DFT results

Formula & Symmetry & Case & Functional & Remark & Result \\
\hline
W adatom defect in free-standing monolayer h-BN & - & - & HSE06 hybrid DFT & such values missed their lab check & (0/+) thermodynamic transition level above the valence band edge 1.68 eV; Fermi-level position of the +1/0 charge-state transition, with the vacuum level as zero -4.88 eV; (-/0) thermodynamic transition level above the valence band edge 5.07 eV; Fermi-level position of the 0/-1 charge-state transition, with the vacuum level as zero -1.50 eV \\
beta-Ga2O3 & C2/m & Ni on Ga's site, on the Ga site with 6 O neighbours at a mean 2.00 Å, net spin 1 μB at charge 0 and 2 μB at charge -1 & DD-r2SCAN & - & (-/0) thermodynamic transition level above the valence band edge 2.02 eV; (-/0) thermodynamic transition level below the conduction band edge 3.52 eV \\
Sn atom dissolved interstitially in amorphous Si$_{3}$N$_{4}$ & - & lowest-energy site per supercell, averaged over supercells & PBEsol on r2SCAN geometries & not checked against measurements; a learned potential made the glass; the guest binds to a flaw of the glass in some cells; charge or spin leaves the guest in some cells; an electronic state is unsure; a charge between them is left out, as it didn't stay on the guest; inside a band & (2+/4+) thermodynamic transition level above the valence band edge -0.64 eV \\
HfO$_{2}$ & P4$_{2}$/nmc & B incorporated on the O sublattice (BO) & HSE06 hybrid DFT & an unsure finite-size correction; the host's gap may be too narrow & (3-/5+) thermodynamic transition level above the valence band edge 4.56 eV; (3-/5+) thermodynamic transition level below the conduction band edge 1.76 eV \\
YAG (Al$_{5}$Y$_{3}$O$_{12}$) & Ia$\bar{3}$d & Ru in an interstitial position (Ru$_{i}$) & G0W0 from r2SCAN + r2SCAN relaxation energies & a lower state may be missing; less sure for a partly filled d or f shell; an unsure finite-size correction; the host's gap may be too narrow; not converged with the cell's size; not checked against measurements & (2+/3+) thermodynamic transition level above the valence band edge 3.04 eV \\
H adatom adjacent to a vacant Mo site in suspended monolayer 2H-MoS$_{2}$ & - & - & HSE06 hybrid DFT & such values missed their lab check & (0/+) thermodynamic transition level above the valence band edge 0.22 eV; (0/+) thermodynamic transition level below the conduction band edge 2.00 eV; Fermi-level position of the +1/0 charge-state transition, with the vacuum level as zero -6.16 eV; (-/0) thermodynamic transition level above the valence band edge 1.30 eV; (-/0) thermodynamic transition level below the conduction band edge 0.92 eV; Fermi-level position of the 0/-1 charge-state transition, with the vacuum level as zero -5.07 eV \\
α-Al2O3 & R-3c & interstitial Mg & DD-RSH-CAM & a lower state may be missing; the host's gap may be too wide; this method missed its lab check & (+/2+) thermodynamic transition level above the valence band edge 8.95 eV; (+/2+) thermodynamic transition level below the conduction band edge 1.03 eV; (0/+) thermodynamic transition level above the valence band edge 9.19 eV; (0/+) thermodynamic transition level below the conduction band edge 0.79 eV \\
ordered Hf$_{0.5}$Zr$_{0.5}$O$_{2}$ & P2$_{1}$ & Ta incorporated on the Hf sublattice (TaHf), atomically ordered alloy & HSE06 hybrid DFT & spin-orbit coupling matters here, and is left out; less sure for a partly filled d or f shell; the host's gap may be too narrow; this method missed its lab check & (0/+) thermodynamic transition level above the valence band edge 4.68 eV; (0/+) thermodynamic transition level below the conduction band edge 1.07 eV \\
β-Si$_{3}$N$_{4}$ & - & Cr incorporated on the Si sublattice (CrSi) & r2SCAN with HSE06 band edges & less sure for a partly filled d or f shell; the host's gap may be too narrow; this method missed its lab check & (0/+) thermodynamic transition level above the valence band edge 1.05 eV; (0/+) thermodynamic transition level below the conduction band edge 4.71 eV; (-/0) thermodynamic transition level above the valence band edge 2.98 eV; (-/0) thermodynamic transition level below the conduction band edge 2.79 eV; (2-/-) thermodynamic transition level above the valence band edge 4.47 eV; (2-/-) thermodynamic transition level below the conduction band edge 1.29 eV \\
zinc-blende AlAs & F$\bar{4}$3m & Mg in an interstitial position (Mg$_{i}$) & HSE06 hybrid DFT & a lower state may be missing; the guest may have taken a host atom's site; this method missed its lab check & (0/2+) thermodynamic transition level above the valence band edge 1.72 eV; (0/2+) thermodynamic transition level below the conduction band edge 0.37 eV \\
HfSiO$_{4}$ & I4$_{1}$/amd & missing Hf atom (VHf), overall spin moment 2 μB when the defect charge is +2, 1 μB when it is +1, metastable arrangement when it is +1 & HISS & this method missed its lab check & (+/2+) thermodynamic transition level above the valence band edge 1.38 eV; (+/2+) thermodynamic transition level below the conduction band edge 6.83 eV \\
hexagonal La$_{2}$O$_{3}$ & - & P incorporated on the La sublattice (PLa) & HSE06 hybrid DFT & r2SCAN misplaces the host's 4f levels; the host's gap may be too narrow & (0/2+) thermodynamic transition level above the valence band edge 3.79 eV; (0/2+) thermodynamic transition level below the conduction band edge 1.48 eV \\